{"formula": "Janus SnSSe", "sg": "P3m1, trigonal", "case": "nanosheet, 4 layers", "xc": "PBE+D3", "remark": "doubtful", "E_vac − E_CBM [eV]": 5.1}
{"formula": "L12 Fe3Ge", "case": "(111) surface plane, 4.1 Å film", "xc": "DFT (PBEsol)", "vacuum work function [eV]": 4.8}